Simulation summary

Bi₂Hf₄AsP (P3̄m1), neutral phosphorus interstitial (Pᵢ), simulation box of 32 atoms; DFT-HSE06; density of states within about 0.4 eV of the Fermi energy 0.281 states/eV per atom
HfVAu4 (P4/mmm); DFT-HSE06; magnetic moment 0.4 μ_B/atom
TiSnS2Se2 (Imm2), (110) surface, 10.2 Å film; DFT-PBEsol; surface energy σ 0.3 J m⁻²
manganese aluminum gallium germanide Mn₂AlGaGe₂ (Imma); SOGGA; magnetic moment 0.6 μ_B/atom
LaYBi intermetallic (I4/mmm); r2SCAN+SOC; theoretical VBM–CBM gap 0.0 eV
PbBrI (R-3m); HSE06+D3(BJ); theoretical widest gap in the density of states around EF 2.816 eV; theoretical HOMO-LUMO gap 2.816 eV
barium copper silicide BaCuSi (P6̄m2), (112̄0) surface plane, 8.2 Å thick; DFT-PBEsol; surface energy σ 0.9 J m⁻²
InGa2B2Sb5 (R3m); MACE-MPA-0 (machine-learned potential); lowest optical phonon frequency at Γ (imaginary shown as negative) 30.43 cm^-1
K3ScH4F2 (P-1); PET-MAD-S 1.6 (machine-learned potential); VRH shear modulus G 11.72 GPa; polycrystalline Young's modulus (Hill) 29.93 GPa; max. Γ phonon freq. (computed cell) 1358 cm^-1; Poisson's ratio from the Hill-averaged bulk and shear moduli 0.278; polycrystalline longitudinal elastic wave velocity vl 4.442 km s⁻¹; isotropic aggregate VS 2.465 km s⁻¹
Ta₆V₇ intermetallic (R3̄m), (101̄1) surface plane, 4.3 Å thick; DFT-PBEsol; surface energy σ 3.0 J m⁻²
CZTS (Cu₂ZnSnS₄) (I4̄2m), titanium incorporated on the tin sublattice (Ti_Sn), 1 in every 5 substituted; DFT-HSE06; theoretical widest gap in the density of states around EF 1.597 eV; theoretical HOMO-LUMO gap 1.597 eV
yttrium scandium indium nitride YSc₂In₃N₆ (Pmm2), neutral scandium antisite on the indium site (Sc_In) (site 3 of 3), 24-atom supercell, elemental reference states; N12; E_form -4.0 eV